{"formula": "gaseous ReO3Br⁻", "case": "doublet, anion of: bromotrioxorhenium", "xc": "ωB97X-D3(BJ)", "maximum bond angle θ(O-Re-O) [degrees]": 116}